r2SCAN predicts that Al$_{0.83}$Sc$_{0.17}$N (wurtzite), In content 8.33% of cation sites (relaxed lattice parameters and positions (zero stress), one Al$_{36}$Sc$_8$In$_4$N$_{48}$ SQS, no configurational averaging) (remark: the same calculation in r2SCAN+rVV10 missed its lab check) has a k_t² of 10.1 %.
r²SCAN+rVV10 predicts that an isolated slab with 8 metal-atom layers built from bulk P42/nmc ZrO$_2$ in the (100) orientation (reference cell for hkl: 3.6 × 3.6 × 5.2 Å, adsorbate loading per face: 3 NH$_3$ per 37 Å²) (remark: not checked against measurements) has an expansion (+) or contraction (−) of the 1–2 cation layer spacing relative to bulk (numbering starts at the outermost layer, both faces averaged) of -15.1 %, an expansion (+) or contraction (−) of the 2–3 cation layer spacing relative to bulk (numbering starts at the outermost layer, both faces averaged) of 10.9 %, an expansion (+) or contraction (−) of the 3–4 cation layer spacing relative to bulk (numbering starts at the outermost layer, both faces averaged) of -6.2 % and an expansion (+) or contraction (−) of the 4–5 cation layer spacing relative to bulk (numbering starts at the outermost layer, both faces averaged) of 5.7 %.
r2SCAN predicts that zinc blende AlN with Ca on 12.5% of the cation sites and Si on 12.5% of the cation sites (stress-free, one quasi-random Al36Ca6Si6N48 cell) (remark: not checked against measurements) has an a of 4.446 Å.
HSE06 ΔSCF on r²SCAN+rVV10 geometries predicts that an F atom (in F5W; bonded to W, and to Hf of the surface; F-W 1.93 Å, F-surface Hf 2.39 Å) of reacted WF6 (split into F5OW (with O from the slab, on Hf) and F (on Hf)) on bare m-HfO$_2$(001) surface (θ = 0.95 nm⁻²) (remark: its lab check passed, but had no case like this; the surface is metastable, as it has a lower form; other products may be lower) has a BE(F 1s) relative to E$_{vac}$ of the surface prior to adsorption (single-line experimental calibration) of 692.41 eV.
r²SCAN+rVV10 gives the etch step *CuF + *F → CuF2(g) (the Cu is an adatom, and takes F from the terrace) on Cu(100) whose terrace holds 1.0 F atoms per nm² (1.01 nm² slab cell) a ZPVE correction to the reaction barrier of -0.02 eV.
scalar-relativistic r²SCAN gives an isolated pair of neutral Co and Ir atoms (lowest electronic state found, positive if the Ir end is positive) an electric dipole moment at an internuclear distance of 0.8 Å of 0.01 D, an electric dipole moment at an internuclear distance of 0.9 Å of 0.06 D, an electric dipole moment at an internuclear distance of 1 Å of 0.21 D, an electric dipole moment at an internuclear distance of 1.1 Å of 0.48 D, an electric dipole moment at an internuclear distance of 1.2 Å of 0.76 D and an electric dipole moment at an internuclear distance of 1.3 Å of 0.52 D.
r²SCAN-D4//ωB97X-D3(BJ) gives the dissociative (e,2e) ionization of gas-phase SiF$_3$(OH) to OH⁺ and neutral SiF$_3$ (remark: not checked against measurements) a 0 K thermochemical limit for the reaction of 18.69 eV.
PBEsol predicts that the Ti$_\text{Al}$ defect in L12 Al$_3$Sc (remark: not checked against measurements) has a dE_f/dε for uniaxial stress ∥ [100] (ε > 0 in tension, max. over orientations) of -7 meV/%.
r2SCAN predicts that the N$_\text{O}$ defect in monoclinic ordered Hf$_{0.5}$Zr$_{0.5}$O$_2$ (Pc, no. 7) (polar orthorhombic phase, Hf and Zr in alternate (001) planes, charge -1, on the O site with 2 Hf at 2.12 to 2.24 Å and 2 Zr at 2.15 to 2.26 Å, atom: Zr with 6 O at 2.08 to 2.29 Å and 1 N at 2.10 Å, 2.1 Å from the defect) has a net Bader charge on Zr in the ground state of 2.60 e and a Zr Bader charge variation ΔQ with respect to the perfect lattice of -0.07 e.
r²SCAN-D4//PBE0-D3(BJ) gives the gas-phase reaction Pb(OiPr)4 → Pb(OH)(OiPr)3 + propene (remark: not checked against measurements) a reaction enthalpy change, ΔH$_{rxn}$ (298 K) of 74.5 kJ/mol.
HSE06 + Boltzmann transport with a constant mean free path predicts that orthorhombic LaAuAl (Pnma, no. 62) (r2SCAN-optimized geometry with lattice parameters b < c < a) (remark: not checked against measurements) has a transverse orbital magnetoresistance ratio averaged over three axes for field times mean free path of 100 T nm of 2.9 %, a transverse orbital magnetoresistance ratio averaged over three axes for field times mean free path of 1000 T nm of 65 %, a longitudinal orbital magnetoresistance Δρ/ρ at Bℓ = 100 T nm, averaged over three axes of 1.4 % and a longitudinal orbital magnetoresistance Δρ/ρ at Bℓ = 1000 T nm, averaged over three axes of 29 %.
LC-ωPBE-D3(BJ)/SMD//B3LYP-D4 with no outer waters and a literature proton hydration energy gives the aqueous half-reaction [Co(C5H7O2)(H2O)4]²⁺ + e⁻ ⇌ [Co(C5H7O2)(H2O)4]⁺ (ligand, in any protonation state: acetylacetonate) (remark: the same calculation in ωB97M-V/SMD missed its lab check; the method's mean absolute error on like measurements is 0.44 V; a ligand is largely a radical, so the oxidation state is only formal) an E° vs SHE of 1.39 V.
ωB97M-V//ωB97X-D3(BJ) predicts that an intermediate complex in the ligand exchange Al(CH$_3$)$_2$Cl + Zn(C$_2$H$_5$)$_2$ → Al(C$_2$H$_5$)(CH$_3$)$_2$ + Zn(C$_2$H$_5$)Cl in the gas phase (singlet, both breaking and forming bonds present) (remark: not checked against measurements) has a ΔH_298 with respect to the isolated reactants of -64.5 kJ/mol.
PBEsol on HSE06 geometries gives the Zn$_\text{In}$ defect in monoclinic InGaZnO$_4$ (P2/m, no. 10) (Ga and Zn ordered in rows, charge 0, spin 1/2, on the In site with 6 O at a mean 2.19 Å, about C2h symmetry, nucleus: O with 1 Ga at 1.90 Å and 2 In at 2.16 Å, 2.82 Å from the atom with the most spin, mean of 2 alike) an isotropic hyperfine interaction with the oxygen-17 nucleus of 2.57 MHz, an axial component of the ¹⁷O hyperfine tensor, (A∥ − A$_{iso}$)/2 of 0.06 MHz, a nuclear quadrupole coupling constant of ¹⁷O of -2.39 MHz and a site spin magnetisation (Voronoi-cell integration) of -0.001 electrons.
RPBE gives cubic Al$_3$Zr a lattice constant a of 4.132 Å. In the lab, it shows a = 4.05 Å (L1_2, precipitate in Al-Li alloys).
RPBE//rev-vdW-DF2 gives the reaction CH3CH2C* → CH3CHC* + H* on Si-terminated ZrSi2(021) (axes c < a < b) (remark: not checked against measurements) a reaction energy E$_{rxn}$, non-interacting separate adsorbates of 0.28 eV.
DD-RSH-CAM gives the Zr$_\text{Ge}$ defect in α-quartz GeO$_2$ (remark: a charge may not be stable) a zero-phonon line for electron capture in charge state +1 of 6.37 eV, a lattice relaxation energy for electron capture by the +1 charge state of 2.60 eV, a mean phonon energy ħω for electron capture at q = +1 of 45 meV, a lower-bound estimate of the Huang–Rhys parameter S for electron trapping in charge state +1 of 58.1, a classical nonradiative multiphonon (NMP) barrier for electron capture in charge state +1 of 1.37 eV and an emission peak energy for radiative electron capture in charge state +1 of 3.77 eV.
HSE06 gives SrPd2As2 (I4/mmm) (r2SCAN structure) a ⟨v$_F$⟩ of 8.28 ×10⁵ m/s.
r2SCAN predicts that Ca:HfO$_2$ in the non-polar Pbcn phase, with Ca on 3.12% of cation sites and compensating V_O on 1.56% of O sites (on a (111) polar-phase template at +3% epitaxial strain, in its own energetically favored orientation, one Hf$_{31}$CaO$_{63}$ quasirandom configuration) (remark: not checked against measurements) has a calculated E$_g$ (counting any defect levels) of 4.29 eV.
r2SCAN gives a Zn atom (bonded to 5 O; 3.97 Å from the defect) at an O vacancy holding two H (charge 0; as two H on metals; the missing O was bonded to 1 In and 3 Zn; nearest metals Zn at 1.9 Å, Zn at 1.9 Å, In at 2.1 Å, Zn at 2.2 Å and In at 3.6 Å) in amorphous In-Ga-Zn-O (In:Ga:Zn = 5:1:6) (remark: such values missed their lab check; a learned potential made the glass) a ⁶⁷Zn NQCC (C_Q) of 21.2 MHz and an asymmetry parameter η of the electric field gradient tensor of 0.89.
r²SCAN+rVV10//rev-vdW-DF2 gives an OH adsorbate layer on the Al-terminated (110) surface of γ-TiAl (slab cell with a surface area of 1.37 nm²) (remark: not checked against measurements; the surface itself rearranges; lies above a mixture of thinner and denser layers in rev-vdW-DF2; the slab's lower magnetic state isn't used) an E$_f$ per adsorbate at 4.4 nm⁻² (average, referenced to H$_2$O(g) and H$_2$(g)) of -1.51 eV and an E$_f$ per adsorbate at 6.6 nm⁻² (average, referenced to H$_2$O(g) and H$_2$(g)) of -1.50 eV.
r²SCAN ΔSCF gives interstitial H in cubic Sc2O3 (Ia-3) (charge -1, atom: Sc with 6 O at 2.03 to 2.13 Å, 4.1 Å from the defect) (remark: such values missed their lab check, which had only other elements) a ΔE$_B$(Sc 2p) relative to the same site in the perfect lattice of -0.35 eV, a Sc 2p core-level binding energy shift relative to the average over Sc sites in the perfect crystal of -0.28 eV, a Sc 2p BE shift due to initial-state effects, relative to the same lattice site in the pristine bulk of -0.36 eV and a core-hole screening component of the scandium 2p XPS chemical shift vs. the same crystallographic site in the defect-free crystal of 0.01 eV.
rev-vdW-DF2 predicts that CCO(ads) on O-precovered Ru(0001) with an O areal density of 13.8 × 10^14 cm⁻² (slab cell with a surface area of 1.02 nm²) has a closest C(ads)–Ru(surf) contact of 2.01 Å, a C–C bond length in the adsorbate of 1.34 Å and a C-O bond length of the adsorbed species of 1.15 Å.
r²SCAN+rVV10 gives GaN (wurtzite), Er content 8.33% of cation sites (zero stress, single Ga$_{44}$Er$_4$N$_{48}$ SQS, homogeneous polarization switching via the nonpolar h-BN-like phase) a mean anion–cation relative displacement of 1.259 Å and a mean effective charge of an anion over its switching displacement of -2.98 e.